Computed values

Task: estimate the DFT (PBEsol) result for TeO3 [R-3c] (-3% biaxial strain in the (0001) plane, other dimensions held).
Answer: strain energy per atom 14.42 meV/atom and average of the two in-plane principal stresses (tension taken as positive) -6.572 GPa

Task: estimate the vdW-DF3-opt1 result for InGaSeTe [P3m1] (-1.5% biaxial strain in the (0001) plane).
Answer: strain energy per atom 3.570 meV/atom and average of the two in-plane principal stresses (tension taken as positive) -1.175 GPa

Q: What does PET-OMat-S+D3(BJ) (machine-learned potential) give for Sc₄In₃N₇ (scandium indium nitride) [R3m] (-3% uniaxial strain along [0001])?
A: The strain energy per atom is 10.59 meV/atom and the σ_uniaxial (tensile > 0) is -9.456 GPa.

Q: What does r2SCAN meta-GGA give for In₂Al₂P₃As [P4̄m2] (+3% uniaxial strain along [110])?
A: The strain energy per atom is 5.030 meV/atom and the σ_uniaxial (tensile > 0) is 2.355 GPa.

Task: estimate the DFT-LDA result for rock-salt SnSe [Fm-3m] (-1.5% uniaxial strain along [111]).
Answer: strain energy per atom 0.959 meV/atom and σ_uniaxial (tensile > 0) -0.773 GPa

Task: estimate the MACE-MPA-0 (machine-learned potential) result for CsMg₄PAs₂ [P4/mmm] (+2% biaxial strain in the (100) plane).
Answer: strain energy per atom 3.242 meV/atom and average of the two in-plane principal stresses (tension taken as positive) 0.960 GPa

Q: What does BEEF-vdW give for LaIn₂BiTe₄ (lanthanum indium bismuth telluride) [P2/m] (+3.6% biaxial strain in the (001) plane)?
A: The strain energy per atom is 11.93 meV/atom and the average of the two in-plane principal stresses (tension taken as positive) is 1.374 GPa.

Task: estimate the MACE-MPA-0 (machine-learned potential) result for SrMoF₆ (strontium molybdenum fluoride) [I4/m] (+2% uniaxial strain along [110]) (remark: doubtful).
Answer: strain energy per atom 2.925 meV/atom and σ_uniaxial (tensile > 0) 2.032 GPa

Task: estimate the Stillinger-Weber (force field) result for CdZn₃Se₂Te₂ [R3m] (+2.25% uniaxial strain along [11-20], other dimensions held).
Answer: strain energy per atom 4.112 meV/atom and σ_uniaxial (tensile > 0) 2.128 GPa

Task: estimate the r2SCAN+D3(BJ) result for In₅GaSe₃S₃ [P3m1] (+2.25% biaxial strain in the (0001) plane).
Answer: strain energy per atom 7.922 meV/atom and average of the two in-plane principal stresses (tension taken as positive) 2.011 GPa

Task: estimate the r2SCAN meta-GGA result for fergusonite LaNbO4 [C2/c] (+0.8% uniaxial strain along [001]).
Answer: strain energy per atom 0.131 meV/atom and σ_uniaxial (tensile > 0) 0.391 GPa

Q: What does r2SCAN+D4 give for Be3ZnSe4 [P-43m] (+1.5% biaxial strain in the (110) plane)?
A: The strain energy per atom is 4.215 meV/atom and the average of the two in-plane principal stresses (tension taken as positive) is 2.413 GPa.

Task: estimate the HSEsol result for BaSr3Ni4Si4 [I4mm] (+2.25% biaxial strain in the (100) plane) (remark: doubtful).
Answer: strain energy per atom 5.144 meV/atom

Task: estimate the MACE-MPA-0+D3(BJ) (machine-learned potential) result for MgTe (magnesium telluride) [R3̄m] (-0.5% biaxial strain in the (0001) plane).
Answer: strain energy per atom 0.403 meV/atom and average of the two in-plane principal stresses (tension taken as positive) -0.408 GPa

Task: estimate the DFT (PBEsol) result for GaAl₂As₃ (gallium aluminum arsenide) [I4̄m2] (-1% uniaxial strain along [001]).
Answer: strain energy per atom 0.529 meV/atom and σ_uniaxial (tensile > 0) -0.720 GPa

Task: estimate the PET-OMat-S+D3(BJ) (machine-learned potential) result for Zn₂SiO₄-III (+3% shear strain between [001] and [010]).
Answer: strain energy per atom 1.305 meV/atom and τ_shear 1.115 GPa

Task: estimate the PET-OMAD-S+D3(BJ) (machine-learned potential) result for Na₂Bi₂O₂SSe [P4mm] (+0.75% uniaxial strain along [001]).
Answer: strain energy per atom 0.230 meV/atom and σ_uniaxial (tensile > 0) 0.552 GPa

Task: estimate the r2SCAN meta-GGA result for hexagonal CdS (+2% uniaxial strain along [0001]).
Answer: strain energy per atom 2.064 meV/atom and σ_uniaxial (tensile > 0) 1.332 GPa

Task: estimate the PET-MAD-S 1.6+D3(BJ) (machine-learned potential) result for Li3PTeSe3 [Cm] (-0.75% biaxial strain in the (100) plane).
Answer: strain energy per atom 0.568 meV/atom and average of the two in-plane principal stresses (tension taken as positive) -0.484 GPa

Q: What does r2SCAN+D3(BJ) give for ZrS₃ (zirconium sulfide) [P2₁/m] (+0.75% uniaxial strain along [100])?
A: The strain energy per atom is 0.331 meV/atom and the σ_uniaxial (tensile > 0) is 0.771 GPa.

Task: estimate the r2SCAN+D4 result for In₄AlPAs₄ [Imm2] (+3% uniaxial strain along [100], other dimensions held).
Answer: strain energy per atom 8.230 meV/atom and σ_uniaxial (tensile > 0) 3.242 GPa

Task: estimate the N12 result for NbAs₂ (niobium arsenide) [C2/m] (+1.5% biaxial strain in the (100) plane).
Answer: strain energy per atom 5.954 meV/atom and average of the two in-plane principal stresses (tension taken as positive) 3.990 GPa

Q: What does GFN1-xTB (tight binding) give for Sn₂Si₂Ge [R3m] (-0.8% uniaxial strain along [0001])?
A: The strain energy per atom is 0.434 meV/atom and the σ_uniaxial (tensile > 0) is -0.729 GPa.

Q: What does DFT (PBEsol) give for Bi₄O₇ (bismuth oxide) [P1̄] (+3% biaxial strain in the (100) plane)?
A: The strain energy per atom is 13.50 meV/atom and the average of the two in-plane principal stresses (tension taken as positive) is 4.364 GPa.